Computed values

Formula; Symmetry; System; expt.; Theory; Remark; Result
TaSbO5; No. 6; -; -; PBEsol; -; harmonic mean of the directional hole effective masses 2.035 mₑ
ZnIn2HfO6; No. 148; -; -; PBE; doubtful; harmonic mean of the directional hole effective masses 1.397 mₑ
Mg7ZnO8; No. 10; [100]–[010] shear strain: +3.6%; -; mBJ; doubtful; harmonic mean of the directional hole effective masses 2.622 mₑ
wurtzite gallium(III) phosphide; -; -; GaP (cubic, F-43m): hole mass = 0.6 m_e; TASK; -; harmonic mean of the directional hole effective masses 0.299 mₑ
Mo4SSe7; No. 8; -1.6% [010] uniaxial strain; -; LDA; -; harmonic mean of the directional hole effective masses 0.891 mₑ
InZnSiN3; No. 9; -1.2% biaxial strain parallel to (001); -; r²SCAN; -; "harmonic mean of the directional hole effective masses 0.808 mₑ; ΔE vs. the undeformed cell 4.271 meV atom⁻¹; mean biaxial stress (tension positive) -4.716 GPa"
ScGe2SbTe5; P3m1; -; -; PBEsol; -; harmonic mean of the directional hole effective masses 0.126 mₑ
HfSiO4; P2; -0.75% uniaxial strain along [010]; -; PBEsol; doubtful; harmonic mean of the directional hole effective masses 3.064 mₑ
Sc2GaAlS6; No. 146; -; -; PBE; -; harmonic mean of the directional hole effective masses 0.413 mₑ
ZnGeO2; P4mm; -; -; LDA; doubtful; harmonic mean of the directional hole effective masses 0.872 mₑ
BaTiF6 (barium hexafluorotitanate); No. 10; -; -; r²SCAN; doubtful; harmonic mean of the directional hole effective masses 0.823 mₑ
Cd6S5Se; No. 156; -; -; PBE; -; harmonic mean of the directional hole effective masses 0.357 mₑ
MgCdTe2; No. 160; -; -; PBEsol; -; harmonic mean of the directional hole effective masses 0.256 mₑ
HfZr3O8; P-42m; -3% biaxial strain in the (110) plane, other dimensions held; -; PBEsol; doubtful; harmonic mean of the directional hole effective masses 1.194 mₑ
CdHgI4; No. 12; -; -; RPBE; doubtful; harmonic mean of the directional hole effective masses 0.775 mₑ
CaAl2HfO6; R32; -; -; PBE; -; harmonic mean of the directional hole effective masses 0.925 mₑ
MgZnSi2O6; C2/c; +1.5% shear strain between [100] and [010]; -; PBEsol; doubtful; harmonic mean of the directional hole effective masses 4.766 mₑ
Na7LiB4O10; No. 1; (001)-plane biaxial strain: +2%, cell clamped out of plane; -; PBE; doubtful; harmonic mean of the directional hole effective masses 6.852 mₑ
MgZnSSe; No. 156; -; -; r²SCAN+rVV10; -; harmonic mean of the directional hole effective masses 0.456 mₑ
SnO; -; sheet, +4% uniaxial strain in its plane, at right angles to a shortest lattice vector; -; PBEsol; -; "harmonic mean of the directional hole effective masses 0.964 mₑ; ΔE vs. the undeformed cell 0.283 meV atom⁻¹; σ2D (uniaxial, tensile positive) 0.193 N/m"
spinel magnesium gallate; -; -1% biaxial strain parallel to (001); -; PBEsol; doubtful; harmonic mean of the directional hole effective masses 1.413 mₑ
ZrSSe; -; 2D sheet, ε_biax = -1.5% in plane; -; PBEsol; -; "harmonic mean of the directional hole effective masses 0.181 mₑ; ΔE vs. the undeformed cell 5.635 meV atom⁻¹; average in-plane stress σ2D (+ tensile, − compressive) -1.415 N/m"
SnPbO2; No. 36; -; -; LDA; -; harmonic mean of the directional hole effective masses 1.295 mₑ
Ba2TiSnO6; No. 123; -; -; AM05; -; harmonic mean of the directional hole effective masses 1.117 mₑ
WMoO6; No. 85; -; -; revPBE; doubtful; harmonic mean of the directional hole effective masses 3.096 mₑ
K2S2O4ClF; No. 6; -1% [100] uniaxial strain; -; r²SCAN; doubtful; harmonic mean of the directional hole effective masses 0.611 mₑ
Ge8SSe7; Cm; +2.4% biaxial strain in the (001) plane, other dimensions held; -; optB88-vdW; doubtful; harmonic mean of the directional hole effective masses 0.467 mₑ
trigonal Te; P3121; +2% biaxial strain in the (0001) plane; unstrained Te (P3121): hole mass = 0.19 m_e (density-of-states); WC; -; harmonic mean of the directional hole effective masses 0.164 mₑ
InGa5P3As3; No. 8; -1.5% biaxial strain parallel to (001); -; PBEsol; -; "harmonic mean of the directional hole effective masses 0.165 mₑ; ΔE vs. the undeformed cell 4.592 meV atom⁻¹; mean biaxial stress (tension positive) -2.160 GPa"
Ga3AlO6; Cm; +1.5% uniaxial strain along [001], other dimensions held; -; PBEsol; -; harmonic mean of the directional hole effective masses 3.464 mₑ
YScAlN3; P3m1; -; -; optB88-vdW; -; harmonic mean of the directional hole effective masses 0.436 mₑ
InCr3O4Cl4; -; 2D sheet, ε_biax = +1.5% in plane; -; PBEsol; -; "harmonic mean of the directional hole effective masses 0.893 mₑ; maximum spin magnetic moment on a single atom 2.868 μB; ΔE vs. the undeformed cell 4.262 meV atom⁻¹; average in-plane stress σ2D (+ tensile, − compressive) 2.272 N/m"